| Compound | Space group | System | Theory | Remark | Electronic DOS in a window of about ±0.4 eV centered on the Fermi energy [states/eV per atom] |
|---|---|---|---|---|---|
| PdSe2 | Pa-3 | point defect Sb(Se), doped with 12.5% antimony | DFT (PBE) | - | 0.544 |
| eta2-CuAl | C2/m | - | PBE+D3(BJ) | - | 0.214 |
| WNbS3Se | P3m1 | - | PBE+D3(BJ) | - | 0.383 |
| Zn2SrBaGe2 | P-6m2 | point defect Ge(i)^×, 24-atom simulation cell | optB88-vdW | - | 0.367 |
| Zr6CN3 | R3 | point defect S(N) (site 3 of 3), substitution level 1/9 | RPBE | - | 0.527 |
| Zr2HfN3 | P-3m1 | point defect Zr(Hf)^×, 24-atom simulation cell | DFT (PBEsol) | - | 0.303 |
| lautite (CuAsS) | - | point defect Zn(Cu), doped with 12.5% zinc | PBE+D3(BJ) | - | 0.121 |
| NbTa5N6 | P-62m | - | SCAN | - | 0.112 |
| InAl | P4/mmm | point defect Pb(In), substitution level 1/16 | r²SCAN+rVV10 | doubtful | 0.387 |
| GaAs | P-3m1 | Sn substituting for Ga, 1 in 18 | DFT-LDA | - | 0.481 |
| WTaSe2Te2 | P3m1 | point defect Bi(Te) (next to 3 Ta), substitution level 1/8 | SCAN | doubtful: the average over energy may be far from the value at the Fermi level itself, and can even change the other way | 0.328 |
| InAlPSb | R3m | Ge substituting for Sb, 25% Ge | RPBE+D3 | - | 0.138 |
| AuYGe | Cmc21 | point defect Hf(Y), substitution level 1/8 | optB86b-vdW | - | 0.294 |
| TiHfSe2Te2 | P3m1 | point defect Ti(Hf)^×, 24-atom simulation cell | r²SCAN+rVV10 | doubtful | 0.262 |
| AlWZrC | P-6m2 | - | LAK | - | 0.495 |
| ZrGeSb | P4/nmm | neutral Zr vacancy, 24-atom cell | DFT-LDA | - | 0.454 |